Simulation summary

1. ZrN(100) surface carrying 9.5 adsorbed chlorine atoms per nm², with no adsorbates beforehand, reaction 1/2 Cl2(g) → Cl(surface), 0.84 nm² supercell: rev-vdW-DF2//r²SCAN+rVV10 (remark: not checked against measurements) integral reaction energy at this coverage, averaged from zero coverage -2.62 eV, average ΔE of reaction over the coverage range from 7.2 per nm² to the present coverage -2.24 eV